DFT results

Q: What does LDA give for Ni2 Pd1 Pt1 in P2/m, monoclinic?
A: The magnetization M is 0.5 μ_B/atom.

Q: What does PBE+D3 give for alpha-quartz germanium oxide in P3121, trigonal?
A: The total-energy difference E − E_P3221 is 0.00 meV/atom.

Task: estimate the LDA result for ScGaAl2O6 in R3 (+1.2% biaxial strain in the (10-10) plane).
Answer: average electron effective mass 0.46 mₑ

Task: estimate the AM05 result for Ni1 Pd1 Si4 Ti2 in Pm, monoclinic (under an applied pressure of 1.5 GPa).
Answer: density of states within about 0.2 eV of the Fermi energy 0.450 states/eV per atom

Q: What does PET-MAD-S 1.6 (machine-learned potential) give for Ge1 Si2 Sn1 in R3m, rhombohedral (under uniaxial strain of +0.8% in the [1-100] direction)?
A: The mean atomic volume is 24 Å^3/atom.

Task: estimate the GGA-PBEsol result for Al1 As4 Ga3 In1 N1 in Cm, monoclinic.
Answer: ΔHf -0.3 eV per atom

Task: estimate the GGA-PBEsol result for Pd1 Pt5 in P-6m2, hexagonal.
Answer: density of states within about 0.2 eV of the Fermi energy 1.926 states/eV per atom

Q: What does MACE-MPA-0+D3(BJ) (machine-learned potential) give for M'-YTaO4 in P2/c (+0.8% uniaxial strain along [100])?
A: The strain energy is 0.587 meV/atom and the uniaxial stress (tension positive) is 1.888 GPa.